Computed values

PBEsol predicts that the (010) surface of Ga6P2As3Sb in Cm (6.0 Å film) has an E_vac − E_CBM of 4.63 eV.